Calculated properties

optPBE-vdW run on BaHgGa2Al (space group I-4m2) finished: formation energy = -0.38 eV per atom
r2SCAN+rVV10 run on hexagonal ZrPd2Zn (space group #194) finished: mean density of states in a window of roughly ±0.2 eV centred on EF = 0.506 states/eV per atom
r2SCAN run on YLuNi2Sb2 (space group P-4m2), 1 + 1 superlattice finished: volume per atom = 20.6 Å³/atom
PET-OMat-S (machine-learned potential) run on InB4AsSb4 (space group R3m) finished: second-order elastic constant C11 = 150.8 GPa, second-order elastic constant C12 = 43.73 GPa, second-order elastic constant C13 = 17.54 GPa, second-order elastic constant C33 = 45.36 GPa, second-order elastic constant C44 = -10.56 GPa
MACE-MPA-0 (machine-learned potential) run on tetragonal HfSb2 (space group #140) finished: Hill-averaged shear modulus GH = 43.98 GPa, Young's modulus E in the Hill approximation = 115.3 GPa, second-order elastic constant C11 = 178.4 GPa, second-order elastic constant C12 = 70.70 GPa, second-order elastic constant C13 = 81.21 GPa, second-order elastic constant C33 = 112.7 GPa
PBEsol run on MoIrPt8 (space group P4/m) finished: mean density of states in a window of roughly ±0.4 eV centred on EF = 0.963 states/eV per atom, Hill-averaged shear modulus GH = 121.7 GPa, Young's modulus E in the Hill approximation = 322.0 GPa, maximum zone-centre phonon frequency ω_max of the modelled cell = 196.9 cm^-1, enthalpy of mixing ΔH_mix from the I4/m end members IrPt4 and MoPt4 = -26.82 meV atom⁻¹, Poisson's ratio νH in the Hill approximation = 0.322
r2SCAN run on C2Si3 (space group Cm) finished: ρ = 3.030 g/cc, mean nearest-neighbour (NN) spacing = 1.821 Å, cell parameter a = 10.42 Å, b-axis lattice constant = 2.763 Å, lattice parameter c = 9.265 Å, lattice parameter β (conventional cell) = 117.2 degrees
optB88-vdW run on CaF2-type NiSi2, +6.75% shear strain between [110] and [001] finished: mean density of states in a window of roughly ±0.2 eV centred on EF = 0.324 states/eV per atom, mean Fermi velocity ⟨vF⟩ = 6.581 10⁵ m/s, E_strained − E_unstrained = 11.66 meV atom⁻¹, shear stress τ = 4.233 GPa
r2SCAN run on trigonal NbZr5C6 (space group #164), on the lattice of NbTi5C6 finished: softest optical mode frequency at q = 0 (negative if unstable) = 132.3 cm^-1
r2SCAN run on orthorhombic Mn2Fe2HfZrSi4 (space group #21), +3.6% shear strain between [010] and [001] (remark: without LO-TO splitting) finished: highest optical phonon frequency at Γ = 514 cm^-1
N12 run on orthorhombic Ba2Al3Sn (space group #25) finished: mean density of states in a window of roughly ±0.2 eV centred on EF = 0.552 states/eV per atom
PET-OMat-S (machine-learned potential) run on tetragonal AuCu2AsTe4 (space group #121) finished: formation energy = -0.04 eV per atom